| Compound | Space group | Method | C_abs/V of a small sphere in water (400–700 nm) [μm²/μm³] | C_abs/V of a small sphere in water (700–1350 nm) [μm²/μm³] |
|---|---|---|---|---|
| ordered Sr₀.₅Ca₀.₅SbAs | Pm, No. 6 | r2SCAN+rVV10 | 18 | 3.4 |
| ZnMg₄La | P6̄2m, No. 189 | r2SCAN | 19 | 4.0 |
| Al₂Au₅Pd₅ | C2/m, No. 12 | r2SCAN | 23 | 4.7 |
| Sr2Ca4As3F2 | I4/mmm | r2SCAN | 5.3 | 6.4 |